HISS gives the Sb$_{Ge}$ defect in GaGe$_{2}$Bi (#122) (on 1 of 16 sublattice sites) a density of states within about 0.4 eV of the Fermi level of 0.163 states/eV per atom. DFT (r2SCAN) predicts that the (001) facet of PdAu$_{2}$Al$_{6}$ intermetallic (#71) (12.6 Å thick film) has a surface energy of 1.28 J/m2.